Calculations on tetragonal Lu4FeZn3 (space group No. 123) with r2SCAN yield a mean atomic volume of 19.7 Å^3/atom.